Calculated properties

Q: What does r²SCAN give for the (01-1) surface of Hf3 O12 Y4 (P-1, no. 2) (outermost layer 2 O, subsurface O)?
A: The energy of occupied surface states above the valence band maximum is 0.60 eV, the unoccupied surface-state depth (E_c − E_ss) is 0.17 eV and the mean of the two principal surface stresses (tension positive) is 2.5 N/m.